PET-MAD, anharmonic (SCPH), on a structure that the potential relaxed and DFT didn't predicts that Fr<sub>2</sub>IBr<sub>5</sub> [R-3m] (temperature: 300) has a lowest static frequency in the superlattice at 300 K by SCPH in a learned potential of 13 cm⁻¹, a static frequency of the softest mode that doubles the cell at 300 K by SCPH in a learned potential of 13 cm⁻¹, an anharmonicity σ, with zero-point motion, at 300 K by SCPH in a learned potential of 0.33, a vibrational free energy at 300 K by SCPH in a learned potential of -91.1 meV per atom, a temperature from which it is stable by SCPH in a learned potential of 0.0 K and an anharmonicity σ, without zero-point motion, at 300 K by SCPH in a learned potential of 0.33.